1. non-crystalline HfO2 with 6.7 surface OH groups per square nanometer, reaction [C2H5S]* + HfCp(NMe2)3 → NMe2* + [C2H5S]Hf(C5H5)(NMe2)2 (HfCp(NMe2)3 = (cyclopentadienyl)tris(dimethylamido)hafnium) at a full inhibitor layer of ethanethiol (bound by EtSH + OH* → C2H5S* + H2O; 3.3 per nm²), 1.19 nm² of surface per supercell: optB88-vdW//r²SCAN+rVV10 (remark: not checked against measurements; an unconfirmed saddle; one patch of a glass that a learned potential made) transition-state energy (relative to the separated reactants) 0.27 eV, activation barrier (from the adsorbed state) 1.41 eV
2. titanium nitride in Fm-3m, No. 225, bound He–vacancy pair, with the vacancy on the N site,, He coordinated by 3 Ti and 3 N: RPBE on rescaled r²SCAN geometries (remark: not checked against measurements) binding energy of interstitial He to the vacancy (positive if they attract, without zero-point energy) 1.55 eV, binding energy of interstitial He to the vacancy (positive if they attract, with zero-point energy from r2SCAN) 1.61 eV
3. cubic strontium titanate in Pm-3m, No. 221, point defect Mg(Ti): DFT (r2SCAN) distance from the Mg atom to its nearest neighbour, O (charge 0) 1.93 Å, displacement of the Mg atom from the lattice site (charge 0) 0.21 Å, distance from the Mg atom to its nearest neighbour, O (charge -2) 2.02 Å, displacement of the Mg atom from the lattice site (charge -2) 0.00 Å
4. SiCl4 adsorbed on amorphous Si3N4 with 4.3 F and 4.3 NH per nm², coverage 0.86 per nm², intact: r²SCAN+rVV10 (remark: not checked against measurements; one small patch, and a learned potential made the glass; the surface is metastable, as it has a lower form) adsorption energy (negative if bound) -0.47 eV
5. corundum (alumina), point defect C(Al), Δμi = 0 for all elements, relative to the elemental phases: r²SCAN with HSE06 band edges (remark: not checked against measurements) formation energy with Fermi level in mid gap 9.29 eV, most stable charge with Fermi level in mid gap 1 e
6. BaTiO3 perovskite containing 1 barium vacancy and 1 oxygen vacancy per 8 formula units, most favorable arrangement found, no external stress: r²SCAN+rVV10 (remark: not checked against measurements) energy relative to 0.875 perovskite BaTiO3 + 0.125 rutile TiO2 404.5 meV per formula unit
7. MoCl3 adsorbate on the silicon-terminated (112) face of tetragonal-phase MoSi2: optB88-vdW//rev-vdW-DF2 (remark: the same calculation in rev-vdW-DF2 missed its lab check on binding energies; some starts fell apart, so it may be short-lived) harmonic free energy of adsorption at 10 Pa (200 °C) -3.25 eV, harmonic free energy of adsorption at 10 Pa (300 °C) -2.96 eV, harmonic free energy of adsorption at 10 Pa (400 °C) -2.68 eV
8. gaseous B(AsH3)⁺, cation of: (arsine)boron: ωB97M-V//ωB97X-D3(BJ) ground-state spin multiplicity 1
9. amorphous phase of InGaZnO4 (270 K/ps quench), Zn atom (bonded to 5 O; to 4 O without the defect; 3.46 Å from the defect) at an O vacancy holding two H (charge +2; as one H on metal and a hydroxyl; the missing O was bonded to 1 In, 1 Ga and 2 Zn; nearest metals Ga at 1.8 Å, Zn at 2.1 Å, In at 2.3 Å, Zn at 2.5 Å and Zn at 3.3 Å): HSE06 on r²SCAN geometries (remark: such values missed their lab check; a learned potential made the glass) quadrupole coupling C_Q of ⁶⁷Zn -29.0 MHz
10. Si nitride Si-N bond cleavage by HF + H3O⁺ (Si(NH2)3-NHSiF3 cluster, water as solvent), extra explicit H2O: 3, etchant: 1 mol/L, preassociated, mechanism: associative: LC-ωPBE-D3(BJ)/SMD//B3LYP-D4 (remark: this method missed its lab check) Gibbs energy of the reactant complex relative to the separated reactants (25 °C) -22.5 kJ/mol, Gibbs energy of the first transition state relative to the separated reactants (Si-O forms and H transfer, 25 °C) -4.5 kJ/mol, Gibbs energy of the first intermediate relative to the separated reactants (adduct, 25 °C) -42.0 kJ/mol, Gibbs energy of the second intermediate relative to the separated reactants (adduct, 25 °C) -86.6 kJ/mol, Gibbs energy of the third transition state relative to the separated reactants (H transfer, 25 °C) -80.4 kJ/mol, Gibbs energy of the third intermediate relative to the separated reactants (adduct, 25 °C) -84.4 kJ/mol
11. SiCl(ads) on Mo(321): rev-vdW-DF2 (remark: some starts fell apart, so it may be short-lived) net Bader charge on the adsorbate -0.47 e, work function change on adsorption (one adsorbate per 1.11 nm²) 0.33 eV, highest harmonic wavenumber of the adsorbate 497 cm-1
12. amorphous In-Ga-Zn oxide (In:Ga:Zn = 2:1:2), O atom (bonded to 3 In; 3.28 Å from the defect) at an O vacancy (charge +2; the missing O was bonded to 3 In and 1 Zn; nearest metals In at 2.1 Å, Zn at 2.1 Å, In at 2.3 Å, In at 2.7 Å and In at 3.3 Å): LAK on r²SCAN geometries (remark: such values missed their lab check; a learned potential made the glass) quadrupole coupling C_Q of ¹⁷O 5.63 MHz